Compound & Symmetry & Case & Method & Remark & Electron band mass [m_0] \\
\hline
Ba1 Mo1 O8 Sr2 Ti1 & R3m & - & GGA-PBEsol & doubtful & 3.44 \\
orthorhombic hafnium germanate (HfGeO$_{4}$) & Cmmm, No. 65 & - & RPBE & - & 0.33 \\
monoclinic Mo$_{2}$SSe$_{3}$ & P2$_{1}$/m, No. 11 & - & PBE+D3(BJ) & doubtful & 0.56 \\
monoclinic InGa$_{2}$Al$_{2}$Sb$_{2}$As$_{3}$ & Cm, No. 8 & - & GGA-PBE & doubtful: the gap is so narrow that the bands may be inverted & 0.03 \\
K2TeO3 & P-3 & - & SCAN & - & 1.14 \\
In2GaAlP4 & Pm & - & SCAN & - & 0.16 \\
Li4Mg4As3P & P-43m & - & rev-vdW-DF2 & - & 0.30 \\
orthorhombic MgGe$_{5}$O$_{6}$ & Pmm2, No. 25 & - & r²SCAN & - & 0.45 \\
trigonal bismuth(III) bromide (BiBr$_{3}$) & P$\bar{3}$1m, No. 162 & sheet, 1L nanosheet & PBE+D3 & - & 0.52 \\
monoclinic Tl$_{2}$SrPbI$_{6}$ (thallium strontium lead iodide) & C2/m, No. 12 & - & GGA-PBEsol & - & 0.33 \\
monoclinic K$_{4}$Na$_{4}$Si$_{3}$GeAs$_{8}$ & C2, No. 5 & - & TPSS & - & 0.96 \\
triclinic Mg$_{2}$Cd$_{2}$ZnS$_{3}$Se$_{2}$ & P1, No. 1 & - & GGA-PBE & - & 0.17 \\